Crystal  Symmetry  Theory  Result
V2Ru3  I4/mmm, No. 139  DFT-HSE06  density of states within about 0.2 eV of the Fermi level 0.521 states/eV per atom
BeScAlSe4  I-4, No. 82  DFT-r2SCAN  energy of formation -1.20 eV per atom